formula & system & method & remark & mean P–P distance (defect P to 3 neighbours, 64-site cell, 1 k-point) [Å] & average Mg–P bond length (3 bonds of the defect Mg, 64-site supercell, single k-point) [Å] \\
\hline
InP & Mg–P defect pair (Mg_In–P_In), charge 0, C1 symmetry & PBEsol at r²SCAN's lattice & further local modes may be missing & 2.322 & 2.527 \\